Q: What does r²SCAN give for Sc$_{6}$Ni$_{5}$Pt in No. 65?
A: The reflection dip wavelength λ$_{dip}$ is 540 nm and the reflectance R(λ$_{dip}$) is 32 %.

Task: estimate the r2SCAN+rVV10 result for BaPtAs in No. 109.
Answer: reflection dip wavelength λ$_{dip}$ 410 nm and reflectance R(λ$_{dip}$) 29 %

Q: What does r²SCAN give for Sr$_{2}$Ca$_{3}$Si$_{7}$ in No. 189?
A: The reflection dip wavelength λ$_{dip}$ is 670 nm and the reflectance R(λ$_{dip}$) is 34 %.

Task: estimate the r²SCAN result for Ca$_{2}$Ir$_{2}$GeSi in No. 99.
Answer: reflection dip wavelength λ$_{dip}$ 400 nm and reflectance R(λ$_{dip}$) 31 %

Q: What does r²SCAN give for CePa$_{8}$ in No. 139?
A: The reflection dip wavelength λ$_{dip}$ is 400 nm and the reflectance R(λ$_{dip}$) is 63 %.

Task: estimate the r2SCAN+rVV10 result for CuAu$_{2}$InTe$_{4}$ in No. 121.
Answer: reflection dip wavelength λ$_{dip}$ 660 nm and reflectance R(λ$_{dip}$) 15 %

Task: estimate the r²SCAN result for Zr$_{2}$Rh$_{5}$Pt in No. 55.
Answer: reflection dip wavelength λ$_{dip}$ 580 nm and reflectance R(λ$_{dip}$) 43 %

Q: What does r²SCAN give for CaLa$_{2}$Pt$_{2}$ in No. 127?
A: The reflection dip wavelength λ$_{dip}$ is 440 nm and the reflectance R(λ$_{dip}$) is 38 %.

Task: estimate the r²SCAN result for Ru2Rh6Pt in C2/m.
Answer: reflection dip wavelength λ$_{dip}$ 390 nm and reflectance R(λ$_{dip}$) 75 %

Q: What does r²SCAN give for SrAu$_{4}$In in No. 216?
A: The reflection dip wavelength λ$_{dip}$ is 390 nm and the reflectance R(λ$_{dip}$) is 39 %.

Q: What does r²SCAN give for La$_{3}$Cu$_{2}$In in No. 123?
A: The reflection dip wavelength λ$_{dip}$ is 650 nm and the reflectance R(λ$_{dip}$) is 53 %.

Task: estimate the r²SCAN result for PdAg2Zn3 in Cmmm.
Answer: reflection dip wavelength λ$_{dip}$ 440 nm and reflectance R(λ$_{dip}$) 28 %

Q: What does r²SCAN give for Cu2SnSiAs4 in I-4?
A: The reflection dip wavelength λ$_{dip}$ is 540 nm and the reflectance R(λ$_{dip}$) is 26 %.

Q: What does r²SCAN give for Sc3CoGa5 in P-62m?
A: The reflection dip wavelength λ$_{dip}$ is 480 nm and the reflectance R(λ$_{dip}$) is 48 %.

Task: estimate the r²SCAN result for MgMn4P2 in Cmmm.
Answer: reflection dip wavelength λ$_{dip}$ 510 nm and reflectance R(λ$_{dip}$) 39 %

Task: estimate the r²SCAN result for BaSrAgGe$_{3}$ in No. 69.
Answer: reflection dip wavelength λ$_{dip}$ 410 nm and reflectance R(λ$_{dip}$) 38 %

Task: estimate the r²SCAN result for La3Ru4Ga4 in I-43m.
Answer: reflection dip wavelength λ$_{dip}$ 560 nm and reflectance R(λ$_{dip}$) 44 %

Task: estimate the r²SCAN result for PrCu4Al8 in I4/mmm.
Answer: reflection dip wavelength λ$_{dip}$ 600 nm and reflectance R(λ$_{dip}$) 62 %

Task: estimate the r²SCAN result for Ba$_{2}$IrPdGe in No. 129.
Answer: reflection dip wavelength λ$_{dip}$ 460 nm and reflectance R(λ$_{dip}$) 34 %

Task: estimate the r²SCAN result for Au$_{3}$Sn$_{2}$Si in No. 15.
Answer: reflection dip wavelength λ$_{dip}$ 400 nm and reflectance R(λ$_{dip}$) 53 %

Q: What does r²SCAN give for Y$_{3}$Rh$_{2}$Sn$_{3}$ in No. 63?
A: The reflection dip wavelength λ$_{dip}$ is 630 nm and the reflectance R(λ$_{dip}$) is 42 %.

Task: estimate the r²SCAN result for Ti$_{9}$W$_{4}$Co in No. 194.
Answer: reflection dip wavelength λ$_{dip}$ 410 nm and reflectance R(λ$_{dip}$) 51 %

Q: What does r²SCAN give for Ti$_{3}$Ir$_{2}$Ga$_{3}$ in No. 189?
A: The reflection dip wavelength λ$_{dip}$ is 420 nm and the reflectance R(λ$_{dip}$) is 50 %.

Task: estimate the r²SCAN result for Mg$_{4}$Ag$_{2}$Zn in No. 166.
Answer: reflection dip wavelength λ$_{dip}$ 690 nm and reflectance R(λ$_{dip}$) 69 %

Task: estimate the r²SCAN result for Ca$_{2}$IrGe$_{2}$ in No. 127.
Answer: reflection dip wavelength λ$_{dip}$ 460 nm and reflectance R(λ$_{dip}$) 39 %

Task: estimate the r²SCAN result for Ba$_{5}$CaMg$_{6}$ in No. 71.
Answer: reflection dip wavelength λ$_{dip}$ 740 nm and reflectance R(λ$_{dip}$) 49 %

Q: What does r²SCAN give for Bi2IrZr6 in P-62m?
A: The reflection dip wavelength λ$_{dip}$ is 390 nm and the reflectance R(λ$_{dip}$) is 42 %.

Task: estimate the r²SCAN result for Sc2OsRh in Fm-3m.
Answer: reflection dip wavelength λ$_{dip}$ 550 nm and reflectance R(λ$_{dip}$) 34 %

Task: estimate the r²SCAN result for YZn6Ga2 in P4/mmm.
Answer: reflection dip wavelength λ$_{dip}$ 500 nm and reflectance R(λ$_{dip}$) 59 %

Q: What does r²SCAN give for Ca2Pd3SnGe4 in P-4m2?
A: The reflection dip wavelength λ$_{dip}$ is 470 nm and the reflectance R(λ$_{dip}$) is 45 %.

Q: What does r²SCAN give for Sr$_{2}$Ni$_{3}$AgSb$_{4}$ in No. 115?
A: The reflection dip wavelength λ$_{dip}$ is 530 nm and the reflectance R(λ$_{dip}$) is 28 %.

Task: estimate the r²SCAN result for CaZnSi in P63/mmc.
Answer: reflection dip wavelength λ$_{dip}$ 740 nm and reflectance R(λ$_{dip}$) 46 %